* trigonal Sn$_2$TeS$_6$ (P$\bar{3}$1m), 2D sheet, 1 layer: rev-vdW-DF2 (remark: doubtful: it includes the strain energy of another functional's geometry) formation enthalpy -0.29 eV per atom